Calculated properties

With MACE-MPA-0 (machine-learned potential), we obtain for K2AcLaTe4 (space group P2/m) a bulk modulus K of 26 GPa. With HSE06+D3(BJ), we obtain for V2MoWO10 (space group P-4) (remark: not the ground state) a bulk modulus K of 31 GPa. Calculations on Ge3C (space group R3m) with PET-OMAD-S (machine-learned potential) yield a bulk modulus K of 95 GPa. Calculations on NbNiGe (space group P-62m) with GGA-PBEsol yield a bulk modulus K of 204 GPa. Calculations on SrMg2PtGe (space group I4mm) with GGA-PBEsol yield a bulk modulus K of 61 GPa. Calculations on Ta5Co (space group C2/m) with PET-OMat-S (machine-learned potential) yield a bulk modulus K of 195 GPa. With PET-MAD-S 1.6+D3(BJ) (machine-learned potential), we obtain for Ba2SrCaO4 (space group P2/m) a bulk modulus K of 85 GPa. Calculations on H2InBr5 (space group P1) with rVV10 yield a bulk modulus K of 10 GPa. Calculations on MgPd5 (space group Cmmm) with PET-MAD-S 1.6 (machine-learned potential) yield a bulk modulus K of 140 GPa. With rev-vdW-DF2, we obtain for GeGaAsSe (space group P3m1) a bulk modulus K of 32 GPa. With PET-OMAD-S (machine-learned potential), we obtain for TaAg2In (space group F-43m) a bulk modulus K of 127 GPa. With PET-OMAD-S (machine-learned potential), we obtain for HfOsIrAl (space group F-43m) a bulk modulus K of 228 GPa. With PET-OMat-S (machine-learned potential), we obtain for RbMgBiBr6 (space group P312) a bulk modulus K of 11 GPa. With PET-MAD-S 1.6 (machine-learned potential), we obtain for Cs2ZnF4 (space group I4/mmm) a bulk modulus K of 36 GPa. With HSE, we obtain for Mo3As2P (space group P-62c) a bulk modulus K of 224 GPa. Calculations on PbHg3Te4 (space group P-43m) with WC yield a bulk modulus K of 37 GPa.